Simulation summary

* Co(354) surface [Fm3̄m, No. 225], unreconstructed (111) vicinal: r2SCAN+rVV10 on rescaled PBEsol geometries (remark: not checked against measurements) surface energy per unit area 2.94 J m⁻²; vs measured: Co (Fm-3m): mean surface energy = 2.282 J/m² (high temperature, near melting point)